- Ni2AgAl [Fm-3m, No. 225], lattice parameters set to Ni2GaAl values: DFT (PBEsol) min. optical phonon freq. at Γ (imag. as negative) 206.0 1/cm